Simulation summary

Q: What does r2SCAN meta-GGA give for a FeSi-type OsSi(100) slab (space group P2_13, No. 198)?
A: The r2SCAN E_ads(CH4, molecular) is -0.29 eV.

Task: estimate the r2SCAN meta-GGA result for a tetragonal Ta2NbW4Re2(107) slab (space group I4/mmm, No. 139).
Answer: specific surface energy 3.59 J m⁻²

Q: What does r2SCAN meta-GGA give for monoclinic TlLa3Hf5Se3S10 (space group C2/m, No. 12)?
A: The magnetic moment is 0.00 μB/atom.

Q: What does GGA-PBEsol give for hexagonal La3Mg3Ni2Ag (space group P-62m, No. 189)?
A: The E_form is -0.25 eV atom⁻¹.

Q: What does HSE06+D3 give for rhombohedral YMgNiBi2 (space group R3m, No. 160)?
A: The E_form is -0.64 eV atom⁻¹.

Q: What does r2SCAN meta-GGA give for K2Ta3S6 (space group P63/mcm)?
A: The E_form is -1.40 eV atom⁻¹.

Q: What does r2SCAN meta-GGA give for V4WMo3O22 (space group P1)?
A: The magnetic moment is 0.00 μB/atom.

Q: What does HSE06 hybrid DFT give for monoclinic AsTe2 (space group C2, No. 5)?
A: The computed smallest valence-to-conduction band separation at the same k-point is 0.68 eV.

Q: What does r2SCAN meta-GGA give for Ni4TaW3O16 (space group P2) (remark: the magnetic order is undecided)?
A: The magnetic moment is 0.29 μB/atom.

Q: What does GGA-PBEsol give for tetragonal Mo2N?
A: The mass density is 9.68 g/cm³, the formation energy with respect to competing phases is 16 meV atom⁻¹ and the DOS at EF is 0.75 per eV per atom.
As measured, it has a density of 9.3 g/cm³ (β, tetragonal).

Task: estimate the the study of adsorption in BEEF-vdW (on RPBE's structures) result for a trigonal CrSe2(0001) slab (space group P-3m1, No. 164) (slab: large).
Answer: Bayesian error estimate σ for the adsorption energy of oxygen (BEEF-vdW) 0.05 eV, BEEF-vdW ensemble spread in ΔE_ads(OOH) 0.18 eV and BEEF-vdW ensemble uncertainty in the adsorption energy difference between O and OOH 0.15 eV

Q: What does an optimally tuned hybrid (PBE-based) give for magnetoplumbite-type SrAl12O19?
A: The tuned short-range Fock exchange fraction α is 34.6 % and the spread of the Wannier function used for tuning is 1.04 Å².

Q: What does r2SCAN+U give for Zn2Ni3O8 (space group C2/m)?
A: The E_form is -1.04 eV atom⁻¹.

Q: What does r2SCAN meta-GGA give for SnIrI5 (space group P21)?
A: The magnetic moment is 0.00 μB/atom.

Task: estimate the HSE06 hybrid DFT result for Dy3NpO8 (space group I4/mmm) (remark: 4f levels left out).
Answer: computed smallest valence-to-conduction band separation at the same k-point 2.13 eV

Q: What does HSE06+D3 give for orthorhombic K4Na2(O2)3 (space group Pbca, No. 61)?
A: The E_form is -1.15 eV atom⁻¹.